{"formula": "Ga2Sb4Te9", "case": "two-dimensional structure", "xc": "PBEsol", "EA [eV]": 4.54}
{"formula": "rhombohedral PdCoOSe", "sg": "R3m, rhombohedral", "case": "on the lattice of PdCoOTe", "xc": "r2SCAN", "total magnetic moment per atom [μB/atom]": 0.63}